With PBE, we obtain for Li2MgPb (space group Fm-3m) a DOS near EF (about ±0.2 eV) of 0.248 states/eV per atom and a Fermi-surface average of vF of 8.716 10⁵ m/s.

Calculations on Hf4ZrC5 (space group R-3m) (+2% biaxial strain in the (0001) plane) with r2SCAN yield a DOS near EF (about ±0.2 eV) of 0.126 states/eV per atom.

Calculations on tungsten (W) (space group P63/mmc) with r2SCAN yield a DOS near EF (about ±0.2 eV) of 0.909 states/eV per atom.

With LDA, we obtain for Si5C3Ge2 (space group Imm2) a DOS near EF (about ±0.2 eV) of 0.189 states/eV per atom.

Calculations on Co2GaAl (space group P4/mmm) ((100) biaxial strain, ε∥ = +1.6%, ε⊥ = 0) with r2SCAN yield a DOS near EF (about ±0.2 eV) of 0.494 states/eV per atom and a Fermi-surface average of vF of 2.448 10⁵ m/s.

Calculations on aluminum phosphide (AlP) (space group R-3m) with PBE yield a DOS near EF (about ±0.2 eV) of 0.437 states/eV per atom and a Fermi-surface average of vF of 14.02 10⁵ m/s.

With r2SCAN+rVV10, we obtain for CdAg (space group Pm-3m) a DOS near EF (about ±0.2 eV) of 0.242 states/eV per atom, a Fermi-surface average of vF of 15.16 10⁵ m/s, an isotropic shear modulus μ (Hill approximation) of 22.71 GPa, a Hill-averaged Young's modulus of 63.17 GPa, a c11 of 101.6 GPa and a c12 of 93.75 GPa.

With PBE, we obtain for SrLaSn2O6 (space group R32) a DOS near EF (about ±0.2 eV) of 0.112 states/eV per atom.

Calculations on a 2D form of SrZrTe6 with AM05 yield a DOS near EF (about ±0.2 eV) of 0.383 states/eV per atom.

Calculations on MoAg6 (space group Fm-3m) with vdW-DF yield a DOS near EF (about ±0.2 eV) of 0.494 states/eV per atom, a spin polarisation of the electronic states near the Fermi level of -14.15 % and a highest spin magnetic moment among all atomic sites of 2.949 Bohr magnetons.

With r2SCAN, we obtain for hexagonal Sb2Te (space group P-3m1) (remark: doubtful) a DOS near EF (about ±0.2 eV) of 0.095 states/eV per atom.

Calculations on TaHf2C3 (space group Immm) with LDA yield a DOS near EF (about ±0.2 eV) of 0.237 states/eV per atom.

With r2SCAN, we obtain for NbN (space group Fm-3m) a DOS near EF (about ±0.2 eV) of 0.488 states/eV per atom.

Calculations on Ti2ZrC3 (space group I4/mmm) (at the lattice parameters of Ti2VC3) with PBEsol yield a DOS near EF (about ±0.2 eV) of 0.127 states/eV per atom, a directionally averaged bare plasma frequency of 3.289 eV, an unscreened plasma energy in the basal plane of 3.250 eV, a Drude plasma energy ħω_p along the c axis of 3.366 eV, a bulk resistivity × MFP, directional mean of 27.29 10⁻¹⁶ Ω m² and a product of resistivity and electron mean free path in the ab plane of 28.48 10⁻¹⁶ Ω m².

Calculations on Cu2Sb (space group P4/nmm) (-0.75% biaxial strain in the (001) plane) with PBE yield a DOS near EF (about ±0.2 eV) of 0.318 states/eV per atom, a strain energy Es of 0.778 meV/atom and a direction-averaged in-plane stress σip (positive for tension) of -1.058 GPa.

With LAK, we obtain for titanium nitride (TiN) (+1% isotropic strain within the (110) plane) a DOS near EF (about ±0.2 eV) of 0.401 states/eV per atom and a Fermi-surface average of vF of 7.415 10⁵ m/s.

With optB86b-vdW, we obtain for Zr2FeCu3 (space group R-3m) (remark: doubtful) a DOS near EF (about ±0.2 eV) of 0.932 states/eV per atom.

Calculations on ScTaPd6 (space group P4/mmm) with PBEsol (remark: doubtful) yield a DOS near EF (about ±0.2 eV) of 0.221 states/eV per atom.

Calculations on PdAu (space group R-3m) (+3.6% biaxial strain in the (10-10) plane, other dimensions held) with PBEsol (remark: doubtful) yield a DOS near EF (about ±0.2 eV) of 0.677 states/eV per atom.

Calculations on Ta2WTiSi4 (space group Pmm2) with TPSS yield a DOS near EF (about ±0.2 eV) of 0.432 states/eV per atom.

With r2SCAN, we obtain for Fe3CoPdNi (space group Amm2) a DOS near EF (about ±0.2 eV) of 0.801 states/eV per atom, a spin polarisation of the electronic states near the Fermi level of -65.81 % and a highest spin magnetic moment among all atomic sites of 3.056 Bohr magnetons.

Calculations on IrNiCu (space group Fmm2) with optB88-vdW yield a DOS near EF (about ±0.2 eV) of 1.351 states/eV per atom, a Fermi-surface average of vF of 2.728 10⁵ m/s, a spin polarisation of the electronic states near the Fermi level of -18.55 % and a highest spin magnetic moment among all atomic sites of 0.434 Bohr magnetons.

With PBE, we obtain for Si3C (space group P-4m2) a DOS near EF (about ±0.2 eV) of 0.121 states/eV per atom, an isotropic shear modulus μ (Hill approximation) of 79.76 GPa, a Hill-averaged Young's modulus of 196.6 GPa, a c11 of 190.8 GPa, a c12 of 81.12 GPa and a c13 of 81.65 GPa.

Calculations on SnWS2Se2 (space group P2/m) with r2SCAN+rVV10 yield a DOS near EF (about ±0.2 eV) of 0.340 states/eV per atom.